Simulation summary

rVV10 predicts that C4H20B4Cl2N2O6 (P-1, No. 2) (uniaxial strain ∥ [010]: +0.8%) has a mean atomic volume of 9.4 Å^3/atom. vdW-DF3-opt1 gives HfTi2N2 (Immm, No. 71) a mean atomic volume of 12.1 Å^3/atom. PBEsol predicts that ilmenite CdSnO3 (uniaxial strain ∥ [1-100]: +2.4%) has a mean atomic volume of 13.1 Å^3/atom. SevenNet-0 (machine-learned potential) predicts that Mg4ZrAg5 (P4/mmm, No. 123) (+0.5% biaxial strain parallel to (110)) has a mean atomic volume of 19.0 Å^3/atom.